| crystal | symmetry | system | theory | result |
|---|---|---|---|---|
| ZrCu₂ | Cmcm, no. 63 | - | DFT (LDA) | electronic DOS in a window of about ±0.2 eV centered on the Fermi energy 0.973 states/eV per atom |
| delta-WN | - | shear strain of +1.5% between the [0001] and [11̄00] directions | hybrid DFT (HSE06) | wavenumber of the lowest-lying optical phonon at the Brillouin zone centre (negative if imaginary) 470.4 1/cm |
| Ti₂B | R3̄m, no. 166 | - | DFT (r2SCAN) | formation energy from the elements -0.32 eV/atom |
| MgHg₂Zn₃Te₆ | P3m1, no. 156 | -3.6% strain along the [0001] axis, no transverse cell relaxation | vdW-DF3-opt1 | E_strained − E_unstrained 11.85 meV/atom; uniaxial tensile stress (negative in compression) -3.180 GPa |